Calculated properties

1. F-substituted α-Al<sub>2</sub>O<sub>3</sub>(1-102) (initially bare, 4.1 O replaced per nm², 2 F per replaced O), reaction O(surface) + 2 HF(g) → 2 F(surface) + H2O(g), 1.22 nm² surface cell: rev-vdW-DF2//r2SCAN+rVV10 (remark: not checked against measurements; a rebuilt layer, which a real surface needn't reach) mean reaction energy between zero coverage and this coverage -2.07 eV, incremental reaction energy, averaged from 1.6 per nm² up to this coverage -2.12 eV